Computed values

When TiOF2 (space group Imma) is calculated with r2SCAN+rVV10, the volume per atom is 10.6 Å^3/atom.
We ran r2SCAN on LaPtIn (space group P-62m) and found that its volume per atom is 24.0 Å^3/atom.